We ran DFT-LDA on W8Al3B (P422) and found that its density of states within about 0.4 eV of the Fermi energy is 0.650 states/eV per atom.

When orthorhombic MoZrS₄ (No. 59) is calculated with BEEF-vdW, the density of states within about 0.4 eV of the Fermi energy is 0.583 states/eV per atom.

When orthorhombic AlTaB (No. 63) is calculated with DFT (PBEsol) (remark: doubtful: it relaxed to a cell whose proportions differ from the given one's by over 8%), the density of states within about 0.4 eV of the Fermi energy is 0.355 states/eV per atom.

We ran r2SCAN meta-GGA on trigonal Zr₅HfC₃N₃ (No. 156) (at the lattice parameters of HfNb₅C₃N₃) and found that its density of states within about 0.4 eV of the Fermi energy is 0.217 states/eV per atom.

When tetragonal Nb₂Ta (No. 123) is calculated with optB88-vdW, the density of states within about 0.4 eV of the Fermi energy is 1.419 states/eV per atom.

We ran r2SCAN meta-GGA on RuIr2 (Cmcm) and found that its density of states within about 0.4 eV of the Fermi energy is 1.005 states/eV per atom, its intraband plasma frequency ωp (isotropic average) is 7.989 eV and its direction-averaged ρλ is 4.704 10⁻¹⁶ Ω m².

We ran DFT (PBEsol) on tetragonal Bi₄Zr₄ZnMg₃ (No. 107) and found that its density of states within about 0.4 eV of the Fermi energy is 0.431 states/eV per atom.

We ran HSE12s+SOC on tetragonal ordered WGe₀.₂₅Si₁.₇₅ (No. 99) and found that its density of states within about 0.4 eV of the Fermi energy is 0.077 states/eV per atom.

We ran HSE06 hybrid DFT on orthorhombic Co₂TaB₂ (No. 69) and found that its density of states within about 0.4 eV of the Fermi energy is 0.308 states/eV per atom and its highest Gamma-point phonon wavenumber of the calculated cell is 645.2 cm⁻¹.

When trigonal Al₃Pd₂Co (No. 164) is calculated with r2SCAN meta-GGA, the density of states within about 0.4 eV of the Fermi energy is 0.531 states/eV per atom, the G_Hill is 47.51 GPa, the isotropic Young's modulus in the Voigt–Reuss–Hill (VRH) scheme is 130.9 GPa, the highest Gamma-point phonon wavenumber of the calculated cell is 326.2 cm⁻¹, the mixing energy relative to PdAl and CoAl in the Pm3̄m structure is 83.22 meV per atom and the VRH Poisson's ratio is 0.377.

When orthorhombic Mn₄Ca₂N₂AsP (No. 38) is calculated with r2SCAN meta-GGA (remark: not the ground state), the density of states within about 0.4 eV of the Fermi energy is 0.580 states/eV per atom, the spin polarization near the Fermi level is 17.60 % and the largest atomic spin magnetic moment is 2.627 μB.

When tetragonal InRh₂Gd (No. 139) is calculated with HSE06 hybrid DFT, the density of states within about 0.4 eV of the Fermi energy is 0.310 states/eV per atom, the spin polarization near the Fermi level is -2.16 % and the largest atomic spin magnetic moment is 7.099 μB.

We ran HSE06 hybrid DFT on tetragonal ordered In₂.₅Ga₀.₅S₄ (No. 82) (uniaxially strained by -2% along [110]) (remark: doubtful: this method may have relaxed the cell to another structure than the given one) and found that its density of states within about 0.4 eV of the Fermi energy is 0.226 states/eV per atom, its E_strained − E_unstrained is 2.223 meV per atom and its σ_uniaxial (tensile > 0) is -1.399 GPa.

When monoclinic Nb₆C₃N₂ (No. 12) is calculated with r2SCAN meta-GGA, the density of states within about 0.4 eV of the Fermi energy is 0.382 states/eV per atom.

When tetragonal InAlLa₂Ca₄O₂ (No. 139) is calculated with HSE06 hybrid DFT, the density of states within about 0.4 eV of the Fermi energy is 0.190 states/eV per atom, the G_Hill is 45.54 GPa, the isotropic Young's modulus in the Voigt–Reuss–Hill (VRH) scheme is 109.1 GPa, the highest Gamma-point phonon wavenumber of the calculated cell is 320.9 cm⁻¹, the VRH Poisson's ratio is 0.198 and the longitudinal sound speed in the polycrystalline material is 5.345 km/s.

When pyrite-type silicon diarsenide (No. 205) is calculated with DFT (PBEsol), the density of states within about 0.4 eV of the Fermi energy is 0.189 states/eV per atom.

We ran r2SCAN meta-GGA on tetragonal AuCu₂AsSe₄ (No. 121) and found that its density of states within about 0.4 eV of the Fermi energy is 0.302 states/eV per atom and its highest Gamma-point phonon wavenumber of the calculated cell is 230.4 cm⁻¹.

When monoclinic ZnZr₂N (No. 12) is calculated with DFT-LDA, the density of states within about 0.4 eV of the Fermi energy is 0.514 states/eV per atom.

When cubic AlFe₂Si (No. 225) is calculated with AM05, the density of states within about 0.4 eV of the Fermi energy is 0.819 states/eV per atom.

We ran LDA (VWN) on Ni3PdIn8 (Pm-3m) (remark: doubtful) and found that its density of states within about 0.4 eV of the Fermi energy is 0.404 states/eV per atom.

We ran r²SCAN+D3(BJ)-ATM on Zr3TaV4Ge4 (I4mm) and found that its density of states within about 0.4 eV of the Fermi energy is 0.440 states/eV per atom.

We ran WC on monoclinic Ga₆CdZn₂Hf₃ (No. 12) and found that its density of states within about 0.4 eV of the Fermi energy is 0.297 states/eV per atom.

We ran TM on orthorhombic Ni₂Nb₂SiGe (No. 74) and found that its density of states within about 0.4 eV of the Fermi energy is 0.708 states/eV per atom and its mixing energy relative to NbNiSi and NbNiGe in the P4/nmm structure is 3.341 meV per atom.

When tetragonal AuBaSb (No. 109) is calculated with r²SCAN+SOC, the density of states within about 0.4 eV of the Fermi energy is 0.209 states/eV per atom.

We ran HISS on tetragonal AlTiRu (No. 107) and found that its density of states within about 0.4 eV of the Fermi energy is 0.196 states/eV per atom, its spin polarization near the Fermi level is 82.61 %, its highest Gamma-point phonon wavenumber of the calculated cell is 414.1 cm⁻¹, its largest atomic spin magnetic moment is 0.748 μB and its mixing energy relative to RuAl₂ and RuTi₂ in the I4/mmm structure is -14.61 meV per atom.

We ran rVV10 on monoclinic Sn₃TaS₅Se₃ (No. 6) and found that its density of states within about 0.4 eV of the Fermi energy is 0.204 states/eV per atom, its G_Hill is 17.77 GPa, its isotropic Young's modulus in the Voigt–Reuss–Hill (VRH) scheme is 45.19 GPa and its VRH Poisson's ratio is 0.271.

We ran r²SCAN+SOC on tetragonal WTiC (No. 109) and found that its density of states within about 0.4 eV of the Fermi energy is 0.388 states/eV per atom.

When monoclinic Al₄AgCu₃Mg₄ (No. 10) is calculated with DFT (PBEsol), the density of states within about 0.4 eV of the Fermi energy is 0.269 states/eV per atom, the G_Hill is 51.97 GPa, the isotropic Young's modulus in the Voigt–Reuss–Hill (VRH) scheme is 129.9 GPa, the highest Gamma-point phonon wavenumber of the calculated cell is 425.8 cm⁻¹, the mixing energy relative to MgCuAl and MgAgAl in the Imma structure is 4.554 meV per atom and the VRH Poisson's ratio is 0.250.

When trigonal Ti₂HfSe₆ (No. 162) is calculated with vdW-DF-C09, the density of states within about 0.4 eV of the Fermi energy is 0.338 states/eV per atom.

We ran HSE06 hybrid DFT on Al3N2As (P63mc) and found that its density of states within about 0.4 eV of the Fermi energy is 0.064 states/eV per atom.

We ran HSE06+D3(BJ) on trigonal Pt₅S₃Se₅Te₂ (No. 156) (-3% biaxial strain parallel to (0001), zero out-of-plane strain) (remark: doubtful: it relaxed to a cell whose proportions differ from the given one's by over 8%) and found that its density of states within about 0.4 eV of the Fermi energy is 0.178 states/eV per atom, its E_strained − E_unstrained is 32.96 meV per atom and its avg. in-plane stress (+ = tension) is -9.791 GPa.

When HfSc2Mn3Ge3 (Amm2) is calculated with optB88-vdW, the density of states within about 0.4 eV of the Fermi energy is 0.835 states/eV per atom, the spin polarization near the Fermi level is -18.84 % and the largest atomic spin magnetic moment is 2.636 μB.